Formula	Space group	Functional	Remark	Result
PbV2O6	P-31m	SevenNet-l3i5 (machine-learned potential)	without LO-TO splitting	highest zone-center phonon 709 cm-1
HfNi₂Ge	P6₃/mmc	PBEsol	-	lowest optical phonon at the zone centre (negative if imaginary) 101.6 cm⁻¹; resistivity from phonons at 300 K (in the basal plane) 20.55 μΩ cm; resistivity from phonons at 300 K (along c) 73.94 μΩ cm; electron-phonon coupling constant λ 0.373; electrons' mean free path at 300 K 6.247 nm